[r2SCAN+rVV10] MgVO2 (space group C2/m, #12): largest local spin magnetic moment μ_spin = 2.264 μ_B
[r2SCAN+D3(BJ)] PtNb2S4Se2 (space group C2/m, #12): compression modulus = 46 GPa
[HSE06] Zr6C3N2 (space group C2/m, #12), (110) facet, 14.1 Å thin film: calculated bandgap energy = 0.00 eV
[rVV10] InSbCl6 (space group P312, #149), neutral vacancy on the Cl sublattice (VCl), 24-atom cell, chemical potentials of the pure elements: ΔEf = 2.64 eV
[LDA] Ga5AlN5P (space group Cm, #8), neutral vacancy on the N sublattice (VN) (site 3 of 5), 36-atom cell, chemical potentials of the pure elements (remark: doubtful: it includes the strain energy of another functional's geometry): ΔEf = 2.90 eV
[HSE06] Ti6RuFe (space group I4/mmm, #139), (100) facet, 6.3 Å thin film: vacuum work function = 4.18 eV
[DD-PBE0] Na4RuH6 (space group R-3c, #167): calculated maximum gap around the Fermi energy = 4.504 eV, calculated E_LUMO − E_HOMO = 4.504 eV
[r2SCAN+SOC] Pd2Ge (space group P31m, #157), In dopant on a Pd site (InPd) (11-fold site), 1 in every 18 substituted (remark: doubtful: it includes the strain energy of another functional's geometry): substitution energy E_sub = 0.99 eV
[PBEsol] LaCoN3 (space group P-1, #2), neutral vacancy on the N sublattice (VN) (4-fold site), 30-atom supercell (remark: doubtful: the cell isn't fully relaxed): total spin moment ms of the cell = 1 μ_B, largest local spin magnetic moment μ_spin = 0.656 μ_B
[PBEsol] ScTiCo2 (space group P4/mmm, #123), Nb dopant on a Sc site (NbSc), 1 in every 8 substituted: lattice constant a = 2.981 Å, c-axis length = 6.127 Å, mean dopant–neighbour distance over the 14 closest atoms = 2.793 Å, relative change in mean atomic volume = -0.399 %
[r2SCAN] HfPd6Ag (space group P4/mmm, #123): density of states within about 0.4 eV of the Fermi energy = 0.737 states/eV per atom
[HSE06] CsRbAg2HfSe4 (space group P2), neutral Ag vacancy (site 2 of 2), 36-atom cell: calculated maximum gap around the Fermi energy = 2.669 eV, calculated E_LUMO − E_HOMO = 0.000 eV